When VTaB$_{2}$ (#187) (on the lattice of VTaC2) is calculated with GGA-PBE, the mean Fermi speed is 4.398 10⁵ m/s.
We ran GGA-PBEsol on WVGe$_{2}$Si$_{2}$ (#123) (remark: without LO-TO splitting) and found that its highest phonon wavenumber at q = 0 (without LO–TO splitting) is 388 1/cm.